the second transition state in the aqueous cleavage of the Si-N bond of SiF2-NH in the ring SiF2NH(SiH2NH)2 (a cluster model of silicon nitride) by OH⁻, 3 further explicit waters, etchant at 1 mol/L, associative path; at this point: H transfer by B3LYP-D4/C-PCM => Si–N_LG distance (LG: leaving group) 1.930 Å, imaginary frequency (absolute value) 994 1/cm
the second transition state in the aqueous cleavage of the Si-N bond of Si(OPO(OH)2)(OH)2-NHSiH3 (a cluster model of nitride in phosphoric acid) by OH⁻, 3 further explicit waters, etchant at 1 mol/L, associative path; at this point: Si-N breaks by B3LYP-D4/C-PCM => Si–N_LG distance (LG: leaving group) 2.487 Å, imaginary frequency (absolute value) 148 1/cm
fifth transition state in the aqueous cleavage of the Si-N bond of Si(OH)3-N(SiH3)2 (a cluster model of silicon nitride) by HF with H3PO4, 3 further explicit waters, etchant at 1 mol/L, its parts already together, associative path; at this point: Si-N breaks by B3LYP-D4/C-PCM => Si–N_LG distance (LG: leaving group) 2.367 Å, imaginary frequency (absolute value) 203 1/cm
first intermediate in the aqueous cleavage of the Si-N bond of SiF3-NHSiH3 (a cluster model of silicon nitride) by two HF, 3 further explicit waters, etchant at 1 mol/L, its parts already together, associative path; at this point: adduct by B3LYP-D4/C-PCM => Si–N_LG distance (LG: leaving group) 1.744 Å